Simulation summary

[PBE] CsFe2S2 (I4/mmm, no. 139): E_form = -0.7 eV per atom
[r2SCAN] Au3Cs4F13 (C2, no. 5): E_form = -2.0 eV per atom
[r2SCAN] HgSrTl (P6_3mc, no. 186): E_form = -0.5 eV per atom
[r2SCAN] Au2Mo (Immm, no. 71): E_form = 0.3 eV per atom
[r2SCAN+rVV10] Ag2Br6Ni (R-3, no. 148), no spin: E_form = -0.4 eV per atom
[PBE] BaNa2Se4Ti (Fddd, no. 70): E_form = -1.4 eV per atom
[r2SCAN] AlKO8W2 (P-3m1, no. 164): E_form = -2.6 eV per atom
[r2SCAN+U+rVV10] Ca2H3MnO5 (P-1, no. 2): E_form = -2.2 eV per atom
[r2SCAN+rVV10] TaTeW (P4/nmm, no. 129): E_form = -0.1 eV per atom
[PBE] ordered Cs0.75Li0.25Pb (P-4m2, no. 115), no spin: E_form = -0.2 eV per atom
[r2SCAN+rVV10] t-LaNbO4: E_form = -3.5 eV per atom
[r2SCAN] BaLaO6RbW (R3, no. 146): E_form = -2.9 eV per atom
[r2SCAN] BaCu4Ge4 (I4/m, no. 87), no spin: E_form = -0.1 eV per atom
[r2SCAN] Al2MgS4 (I-4, no. 82): E_form = -1.4 eV per atom
[r2SCAN] H10Na2Ta4W5 (I4/mmm, no. 139): E_form = -0.1 eV per atom
[r2SCAN] Be2MnO3 (Cc, no. 9): E_form = -2.5 eV per atom
[PBEsol] antiperovskite CCo3Sn: E_form = -0.1 eV per atom
[r2SCAN+U] LiMoO2 (I4_1/amd, no. 141): E_form = -2.1 eV per atom
[r2SCAN] Bi2Mn2Se5 (R-3m, no. 166): E_form = -0.6 eV per atom
[PBE] CsSmTe3Zn (Cmcm, no. 63): E_form = -1.1 eV per atom
[r2SCAN] B3Pt4 (R3m, no. 160): E_form = -0.1 eV per atom
[r2SCAN] SnTe2Tl (I-42m, no. 121): E_form = -0.3 eV per atom
[r2SCAN] BH4NaS4 (Cc, no. 9): E_form = -0.5 eV per atom
[r2SCAN+U] CrLi2O4V (Imma, no. 74): E_form = -2.4 eV per atom
[r2SCAN] LiCoSiO4 (Imma): E_form = -2.3 eV per atom
[r2SCAN+rVV10] CuO4Y2 (I4/mmm, no. 139): E_form = -2.8 eV per atom
[PBEsol] anti-CdCl2-type Cs2O (R-3m): E_form = -1.1 eV per atom; vs experiment: formation enthalpy = -1.195 eV/atom (hexagonal, 298 K)
[r2SCAN] Na5Fe4O8 (P1): E_form = -1.6 eV per atom
[r2SCAN+rVV10] InSe2Tl (P6_3/mmc, no. 194): E_form = -0.6 eV per atom
[r2SCAN] Al8CaRe4 (I4/mmm, no. 139): E_form = -0.3 eV per atom
[r2SCAN] H5N (F-43m, no. 216): E_form = -0.1 eV per atom
[r2SCAN] BaN5Pa2V (Immm, no. 71): E_form = -1.7 eV per atom